Simulation summary

When a statistically disordered mixed crystal of Ge₀.₀₂₅Zr₀.₉₇₅O₂ (No. 14) is calculated with r²SCAN, the alloy mixing energy E_mix is 9.3 meV per atom, the interaction parameter of mixing Ω_mix is 1.149 eV per shared site, the D_calc is 5.77 g/cm^3 and the excess volume relative to Vegard's law is 0.3 %.

When a scandium vacancy adjacent to an oxygen vacancy in cubic Sc₂O₃ is calculated with HSE06 (remark: the host may rearrange around v_O–v_Sc(+2)), the metastable (+/2+) charge transition level above the VBM is 1.62 eV and the metastable (+/2+) charge transition level below the CBM is 4.08 eV.

When phosphorus incorporated on the sulfur sublattice in Y₃ONS₂ (No. 12) (Wyck. 4i, x/a = 0.36, y/b = 0, z/c = 0.53) is calculated with HSE06, the (2+/3+) charge transition level above the VBM is 0.61 eV, the (2+/3+) charge transition level below the CBM is 2.63 eV, the (-/0) charge transition level above the VBM is 1.16 eV and the (-/0) charge transition level below the CBM is 2.07 eV.

We ran r2SCAN with HSE06 band edges on nitrogen incorporated on the oxygen sublattice in La₂Hf₂O₇ pyrochlore (Wyckoff position 8a (0.12, 0.12, 0.12)) and found that its zero-phonon line for electron capture in charge state 0 is 4.42 eV, its reorganisation energy λ for electron capture by a centre of charge 0 is 0.88 eV, its mean phonon energy of the q → q − 1 electron-capture transition with q = 0 is 55 meV, its Huang–Rhys factor (lower bound) for electron capture in the 0 charge state is 16.1, its classical energy barrier to non-radiative electron capture by the defect in charge state 0 is 3.55 eV and its PL band maximum ħω_max for radiative capture of a CBM electron in charge state 0 is 3.54 eV.